Simulation summary

Compound & Symmetry & Case & Functional & Superconducting temperature with 0.05 electrons per atom in r2SCAN [K] & Superconducting temperature by anisotropic theory with 0.05 electrons per atom in r2SCAN [K] & Electron-phonon coupling λ with 0.05 electrons per atom in r2SCAN & Logarithmic mean energy of the phonons that couple with 0.05 electrons per atom in r2SCAN [meV] \\
\hline
antifluorite K2O & Fm-3m & carriers: electrons, per-atom: 0.05 & r²SCAN & 0.0 & 0.0 & 0.13 & 20.7 \\